DFT results

Q: What does r²SCAN+rVV10 give for CsSnCl3 (Pnma)?
A: The bulk modulus is 26 GPa.

Q: What does HSE06 with spin-orbit coupling give for Sn4TeS3 (R3)?
A: The calculated band gap is 0.8 eV.

Task: estimate the DFT-HSE06 result for Th3Pd3Sb4 (I-43d).
Answer: calculated band gap 1.1 eV

Q: What does DFT-r2SCAN give for Hf4Os5Si (P4/mmm)?
A: The shear modulus is 113 GPa and the Young's modulus is 293 GPa.

Task: estimate the DFT-r2SCAN result for In2Si2O5 (Fm-3m).
Answer: shear modulus 15 GPa and Young's modulus 40 GPa

Task: estimate the DFT-r2SCAN result for MnGaN2 (Pna21).
Answer: density 5.51 g/cm³, energy above competing phases 198 meV/atom and cohesive energy 4.33 eV/atom

Q: What does DFT-r2SCAN give for BaCu2Si (Pmmn)?
A: The volume is 21 Å³/atom.

As measured, GaP (F-43m) has a formation enthalpy of -101 kJ/mol, or -0.523 eV/atom.
Q: What does DFT-PBEsol give for wurtzite GaP (P63mc)?
A: The formation energy is -0.4 eV/atom.

Task: estimate the DFT-r2SCAN result for a neutral O vacancy defect in pyrochlore iridate Y2Ir2O7.
Answer: change of the net moment by a vacancy 0.11 μB

Q: What does r²SCANh give for Cu16CdGa15Se16S15At (P1)?
A: The magnetic moment is 0.0 μB/atom.

Task: estimate the DFT-HSE06 result for SrTi2O4 (Cmcm).
Answer: calculated least direct gap 2.06 eV, density 5.04 g/cm³ and energy above competing phases 32 meV/atom

Q: What does DFT-r2SCAN give for the (0001) surface of Nb2Au2Hg7Pb5S4 (P3m1)?
A: The surface energy is 0.1 J/m2.

Q: What does DFT-r2SCAN give for Zr3TlB5 (R-3m) (spin-paired calculation)?
A: The volume is 13 Å³/atom.

Q: What does r²SCAN+rVV10 give for CaMgSe2 (R-3m)?
A: The calculated least direct gap is 3.48 eV.

Q: What does DFT-r2SCAN give for CdZnGe2As4 (101) (I-4)?
A: The surface energy is 0.6 J/m2.

Q: What does DFT-r2SCAN give for MgZnSnIrSbO8 (P2_1)?
A: The calculated least direct gap is 1.43 eV.

Q: What does DFT-r2SCAN give for FeCo2Si3 (Cmmm)?
A: The magnetic moment is 0.4 μB/atom.

Q: What does r²SCAN+rVV10 give for CaBi2O6 (0001) (P-31m)?
A: The semilocal ionisation energy is 6.40 eV and the semilocal electron affinity is 4.80 eV.

Task: estimate the r²SCAN+rVV10 result for Ta8Nb8InSe7 (P4mm).
Answer: volume 19 Å³/atom

Q: What does r²SCAN+D4 give for BiCdO2Br (P4mm)?
A: The density is 6.78 g/cm³.

Task: estimate the DFT-r2SCAN result for Zn(SH)2 (Fdd2).
Answer: bulk modulus 16 GPa

Task: estimate the DFT-r2SCAN result for MgCdSi2P4 (I-4).
Answer: shear modulus 40 GPa and Young's modulus 104 GPa

Task: estimate the the study of adsorption in HSE06+D4 (starting from r²SCAN's structures) result for the (100) surface of CuZn4AlS6 (P21).
Answer: adsorption energy of CO by HSE06+D4 -0.65 eV

Task: estimate the DFT-r2SCAN result for VFeRuAl (P4/nmm).
Answer: formation energy -0.5 eV/atom